We ran PBEsol on ordered Zr0.5Ti0.5H [No. 47] and found that its density of states within about 0.2 eV of the Fermi energy is 0.579 states/eV per atom and its average Fermi velocity is 2.908 10⁵ m/s.